Simulation summary

Calculations on Ag<sub>8</sub>In (space group I4/mmm, No. 139) with DFT-r2SCAN yield an average imaginary part of the interband relative permittivity (800–2500 nm) of 27.
Calculations on Sr<sub>2</sub>MgPt<sub>3</sub>Zn<sub>4</sub> (space group P-4m2, No. 115) with DFT-r2SCAN yield a hyperbolic bandwidth of 0.00 eV and an average imaginary part of the interband relative permittivity (800–2500 nm) of 43.